Crystal & Symmetry & Theory & ΔH$_f$ [eV per atom] \\
\hline
Ir2TiSi & Cmcm & DFT-r2SCAN & -0.88 \\